Computed values

1. wurtzite-type Al0.67Sc0.33N(0001) capacitor with Ti-terminated TiN(111) electrodes at zero bias, 8 cation planes thick, ordered alloy with zigzag chains of the rarer cation, rock-salt TiN strained to fit the film, abrupt single-domain model, with 1 N removed and 1 O added for each outermost cation at its top interface, polarized toward the top interface: PBEsol with a finer k-mesh on r2SCAN+rVV10 geometries (remark: not checked against measurements; the electrode is strained by up to 5.6%; includes any change in the interface's reconstruction) energy change from the stoichiometric interface (relative to N2 and O2 at 0 K, uncorrected) -2.43 eV per N replaced